compound, case, theory, remark, result
"hydroxylated α-cristobalite SiO2(101) (single silanols, 4.9 OH/nm²)", "Hf atom (in CH3Cl2HfO; bonded to O and 2 Cl, and to 2 O of the surface) of the adsorbed product of the step O-HfCl3* + MeOH → O-HfCl2(OMe)* + HCl (earlier: HfCl4 binds at O-H and loses Cl as HCl), surface coverage 0.61 nm⁻²", r2SCAN+rVV10, the product may have lower forms, r(Hf-O) 1.93 angstrom; shortest Hf–Cl bond length 2.34 angstrom; distance from Hf to its farthest bonded Cl neighbor 2.39 angstrom; distance from Hf to the nearest surface O atom 1.93 angstrom; longest Hf–O bond length to the surface 2.38 angstrom; vertical distance above the highest heavy atom of the adsorbate-free surface 1.2 angstrom
gaseous tetraisopropoxohafnium (Hf(OiPr)4), "Hf atom (bonded to 4 O), isolated molecule", r2SCAN+rVV10, -, r(Hf-O) 1.92 angstrom